DFT results

low-density a-InGaZnO4 containing one V_O, ρ = 5.24 g cm⁻³, 168-atom cell, configuration 8
functional: r2SCAN + transition-state theory
remark: a learned potential made the glass; not checked against measurements
log D (base 10, D in cm²/s) for the +2 charge state at 100 °C: -23.1
log D (base 10, D in cm²/s) for the +2 charge state at 200 °C: -18.4
log D (base 10, D in cm²/s) for the +2 charge state at 300 °C: -15.3
log D (base 10, D in cm²/s) for the +2 charge state at 400 °C: -13.2

clean C54-TiSi2(001), Co atom (bonded to 7 C, and to Si and Ti of the surface) of intact adsorbed CoCp(CO)2, areal coverage of 0.64 per square nanometer
functional: PBEsol ΔSCF on r2SCAN+rVV10 geometries
remark: its lab check passed, but had no case like this; the thin slab distorts; the surface is metastable, as it has a lower form; its calibration, in a metal, may not carry over; at best metastable, as a reacted form is lower; a bond of the surface opens; less sure for a transition metal in a compound
Fermi-referenced Co 2p3/2 XPS binding energy calibrated to a single measured peak: 779.39 eV

dissociation of adsorbed CH2CHC into adsorbed CHCHC and H on Mo/N-terminated β-Mo2N(001)
functional: harmonic transition-state theory on rev-vdW-DF2
remark: this method missed its lab check on barriers
log10 of the reverse rate constant in s⁻¹ at 300 °C, per site at unit coverages: 5.9

gas-phase reaction CH3CH2OH + SiCl(OSiH3)3 → HCl + Si(OSiH3)3(OCH2CH3), second reactant: a molecular model of a chloride; surface modeled: silica
functional: ωB97X-D3(BJ)
change in entropy from reactants to products at 298 K and 1 bar: -43.4 J/(mol K)
ΔZPVE from reactants to products: -8.1 kJ/mol

reaction Mo(CH2CHCH2)Cp(CO)2* → Mo(CH2CHCH2)(CO)2* + (Cp)* on Mo(321)
functional: RPBE//rev-vdW-DF2
remark: this method puts whole depositions too far uphill
ΔEr (each adsorbed species calculated separately): -2.06 eV

interstitial H in amorphous Ga-Zn oxide (Ga:Zn = 5:1), mean over sites, Fermi level at the conduction band minimum, against ½H2
functional: HSE06 (relaxed in HSE06)
remark: a learned potential made the glass; not checked against measurements; some of its traps are shallow in r2SCAN, and may ionise in a larger cell
charged-state formation energy (q = -1): 0.39 eV

α-Ga2O3 (space group R-3c), As_i center, growth conditions chosen to minimise the dopant's formation energy, As chemical potential 0 eV referenced to the element
functional: r2SCAN with HSE06 band edges
remark: a lower state may be missing; not checked against measurements
formation energy at the VBM for charge state +2: 0.36 eV
formation energy at the VBM for charge state +1: 3.22 eV
formation energy at the VBM for charge state -1: 12.99 eV

Ga–N bond cleavage in Ga(OH)2(H2O)-NHGa(OH)2(H2O) (a cluster model of GaN) by H2PO4⁻ in aqueous solution, 3 additional explicit H₂O, etchant at 1 mol L⁻¹, path starting with binding of the new group at the metal center
functional: r2SCAN-D4/SMD//B3LYP-D4
remark: this method missed its lab check; the metal has fewer neighbors than in many solids, so may react far more easily than its film; the metal may hold too few waters; ωB97M-V's barriers on metals are below measured ones; forms with a further bridge, which can be much lower, were left out
effective activation Gibbs energy at 25 °C (maximum rise above the lowest preceding minimum, reactants included): 54.8 kJ/mol
log10 k (Eyring, per bond, k in s⁻¹, 25 °C, 1 M etchant): 3.2

amorphous multicomponent oxide with In, Ga and Zn cations in a mole ratio of 2:1:1, O atom (bonded to 1 In, 1 Ga and 2 Zn; 3.17 Å from the defect) at an O vacancy holding one H (charge +1; as H on metal; the missing O was bonded to 1 In and 2 Ga; nearest metals In at 1.9 Å, Ga at 2.4 Å, Ga at 2.7 Å, Zn at 3.2 Å and Zn at 3.3 Å)
functional: HSE06 on r2SCAN geometries
remark: such values missed their lab check; a learned potential made the glass
¹⁷O QCC (C_Q): 3.03 MHz

gas-phase dissociative ionization e⁻ + MoCl3(OtBu) → MoCl3⁺ + OtBu + 2 e⁻
functional: r2SCAN-D4//ωB97X-D3(BJ)
remark: not checked against measurements
thermodynamic threshold energy at 0 K: 12.33 eV

unsupported (010) nanosheet comprising 6 cationic layers of antipolar Pbca-Hf0.5Zr0.5O2, indexed with a = 10.0 Å, b = 5.2 Å, c = 5.1 Å, alternating Hf/Zr layers, coverage of 5 H2O per 51 Å² surface cell on each side
functional: r2SCAN on r2SCAN+rVV10 geometries
remark: not checked against measurements; some molecules are loosely bound and turn easily; sensitive to the arrangement of H
absolute difference in E_vac between the top and bottom surfaces: 0.20 eV

α-quartz SiO2 (space group P3221), vacancy of O next to a vacancy of O, charge -1, spin 1/2, about C2 symmetry, nucleus: O with 2 Si at 1.61 to 1.67 Å, 3.61 Å from the atom with the most spin, mean of 2 alike
functional: HSE06
¹⁷O A_iso: -6.12 MHz
anisotropic part b of the ¹⁷O hyperfine interaction (A∥ = a_iso + 2b): -0.91 MHz
oxygen-17 quadrupole coupling constant (QCC): -5.73 MHz
asymmetry parameter of the electric-field-gradient (EFG) tensor: 0.13
N↑ − N↓ in the atom's Voronoi cell: 0.005 electrons
s-projected spin magnetization within the atom's PAW sphere: 0.001 electrons